DFT results

Formula, Symmetry, Case, measured, Method, Result
orthorhombic CsLuCdSe3, "Cmcm, orthorhombic", -, -, r2SCAN with independent particles and HSE06's gap, ion-clamped dielectric constant within the independent-particle approximation (IPA) 5.28; Abbe coefficient 12.1; spread of the absorption onset energy E_onset between polarisations 0.18 eV; theoretical maximum solar cell efficiency for a film 500 nm thick 3.1 %; α(589 nm) 0.00 per μm
tetragonal Sr2MgWN4, "I-4, tetragonal", -, -, r2SCAN with independent particles and HSE06's gap, ion-clamped dielectric constant within the independent-particle approximation (IPA) 5.14; Abbe coefficient 18.4; spread of the absorption onset energy E_onset between polarisations 0.41 eV; theoretical maximum solar cell efficiency for a film 500 nm thick 0.3 %; α(589 nm) 0.00 per μm
ThTe2Br2, P-1, -, -, "an independent-particle absorption spectrum (r2SCAN+D4, shifted to HSE06's gap)", ion-clamped dielectric constant within the independent-particle approximation (IPA) 5.78; long-wavelength birefringence in the independent-particle approximation 0.383; n(0) (IPA) 2.40; theoretical offset of the absorption edge above Eg 0.11 eV
monoclinic ordered Cs0.5Rb0.5Br3, "P21, monoclinic", -, -, r2SCAN with independent particles and HSE06's gap, ion-clamped dielectric constant within the independent-particle approximation (IPA) 4.07; spread of the absorption onset energy E_onset between polarisations 0.21 eV; theoretical maximum solar cell efficiency for a film 500 nm thick 4.1 %; α(589 nm) 0.00 per μm
rhombohedral NaInZrBr6, "R3, rhombohedral", "gap: HSE06, wavelength: 589, thickness: 500", -, r2SCAN with independent particles and HSE06's gap, ion-clamped dielectric constant within the independent-particle approximation (IPA) 4.42
trigonal BaCdSbH, "P-3m1, trigonal", -, -, r2SCAN with independent particles and r2SCAN's gap, ion-clamped dielectric constant within the independent-particle approximation (IPA) 10.53; spread of the absorption onset energy E_onset between polarisations 0.32 eV
In2Sn17, C2, -, -, r2SCAN+rVV10 with independent particles and HSE06's gap, ion-clamped dielectric constant within the independent-particle approximation (IPA) 18.74; spread of the absorption onset energy E_onset between polarisations 0.09 eV; theoretical maximum solar cell efficiency for a film 30 nm thick 13.3 %; α(589 nm) 55.70 per μm
monoclinic barium tellurite (BaTeO3), "P21/m, monoclinic", -, -, r2SCAN with independent particles and HSE06's gap, ion-clamped dielectric constant within the independent-particle approximation (IPA) 3.77; Abbe coefficient 24.0; spread of the absorption onset energy E_onset between polarisations 0.77 eV; α(589 nm) 0.00 per μm
tetragonal Na3NbS4, "I-42m, tetragonal", -, -, r2SCAN with independent particles and HSE06's gap, ion-clamped dielectric constant within the independent-particle approximation (IPA) 4.06; Abbe coefficient 10.7; spread of the absorption onset energy E_onset between polarisations 0.02 eV; theoretical maximum solar cell efficiency for a film 500 nm thick 0.7 %; α(589 nm) 0.00 per μm
monoclinic TeSe5, "P2, monoclinic", -, -, r2SCAN with independent particles and optB86b-vdW's gap, ion-clamped dielectric constant within the independent-particle approximation (IPA) 25.17; spread of the absorption onset energy E_onset between polarisations 0.34 eV
rutile titanium dioxide, "P42/mnm, tetragonal", "gap: HSE06, wavelength: 589, thickness: 500", "electronic permittivity = 7.3 (rutile, square of refractive index)", r2SCAN+rVV10 with independent particles and HSE06's gap, ion-clamped dielectric constant within the independent-particle approximation (IPA) 6.00
monoclinic CuGa2Se3I, "Cm, monoclinic", -, -, r2SCAN+rVV10 with independent particles and HSE06's gap, ion-clamped dielectric constant within the independent-particle approximation (IPA) 6.92; spread of the absorption onset energy E_onset between polarisations 0.48 eV; theoretical maximum solar cell efficiency for a film 500 nm thick 23.6 %; α(589 nm) 2.54 per μm
monoclinic Cs2Ag3I7, "Pm, monoclinic", -, -, r2SCAN+rVV10 with independent particles and HSE06's gap, ion-clamped dielectric constant within the independent-particle approximation (IPA) 4.97; spread of the absorption onset energy E_onset between polarisations 1.05 eV; theoretical maximum solar cell efficiency for a film 500 nm thick 17.0 %; α(589 nm) 0.65 per μm
monoclinic Hg3SiF6, "C2/m, monoclinic", -, -, "an independent-particle absorption spectrum (r2SCAN, shifted to HSE06's gap)", ion-clamped dielectric constant within the independent-particle approximation (IPA) 4.15; theoretical offset of the absorption edge above Eg 0.33 eV
CuHgSeCl, Pbam, -, -, "an independent-particle absorption spectrum (r2SCAN, shifted to HSE06's gap)", ion-clamped dielectric constant within the independent-particle approximation (IPA) 6.55; long-wavelength birefringence in the independent-particle approximation 0.372; n(0) (IPA) 2.56; spread of the absorption onset energy E_onset between polarisations 0.37 eV; theoretical offset of the absorption edge above Eg 0.35 eV
Rb4(TeO3)Te, P3m1, -, -, r2SCAN with independent particles and HSE06's gap, ion-clamped dielectric constant within the independent-particle approximation (IPA) 3.59; Abbe coefficient 11.3; spread of the absorption onset energy E_onset between polarisations 0.00 eV; α(589 nm) 0.00 per μm
LaZnSbO, P4/nmm, -, -, r2SCAN with independent particles and r2SCAN's gap, ion-clamped dielectric constant within the independent-particle approximation (IPA) 11.08; spread of the absorption onset energy E_onset between polarisations 0.53 eV
monoclinic BaSrNI, "P2/m, monoclinic", -, -, "an independent-particle absorption spectrum (r2SCAN+rVV10, shifted to HSE06's gap)", ion-clamped dielectric constant within the independent-particle approximation (IPA) 5.09; long-wavelength birefringence in the independent-particle approximation 0.043; n(0) (IPA) 2.26; spread of the absorption onset energy E_onset between polarisations 0.22 eV; theoretical offset of the absorption edge above Eg 0.55 eV
MgIn2Se4, R-3m, -, -, r2SCAN+rVV10 with independent particles and HSE06's gap, ion-clamped dielectric constant within the independent-particle approximation (IPA) 6.47; spread of the absorption onset energy E_onset between polarisations 0.56 eV; theoretical maximum solar cell efficiency for a film 500 nm thick 23.0 %; α(589 nm) 1.96 per μm
cubic cesium trifluoride (CsF3), "Pa-3, cubic", -, -, r2SCAN with independent particles and HSE06's gap, ion-clamped dielectric constant within the independent-particle approximation (IPA) 2.59; Abbe coefficient 15.0; spread of the absorption onset energy E_onset between polarisations 0.00 eV; α(589 nm) 0.00 per μm
cubic SnF3, "Fm-3m, cubic", -, -, r2SCAN with independent particles and HSE06's gap, ion-clamped dielectric constant within the independent-particle approximation (IPA) 2.39; Abbe coefficient 19.6; spread of the absorption onset energy E_onset between polarisations 0.00 eV; α(589 nm) 0.00 per μm
rhombohedral AuSiSb, "R3m, rhombohedral", -, -, r2SCAN with independent particles and r2SCAN's gap, ion-clamped dielectric constant within the independent-particle approximation (IPA) 11.35; spread of the absorption onset energy E_onset between polarisations 0.04 eV
monoclinic Sr3Sn2GeTe6, "Pm, monoclinic", "gap: HSE06, wavelength: 589, thickness: 500", -, r2SCAN with independent particles and HSE06's gap, ion-clamped dielectric constant within the independent-particle approximation (IPA) 12.65
monoclinic KAuCl3, "C2/m, monoclinic", -, -, r2SCAN+rVV10 with independent particles and HSE06's gap, ion-clamped dielectric constant within the independent-particle approximation (IPA) 5.63; spread of the absorption onset energy E_onset between polarisations 0.62 eV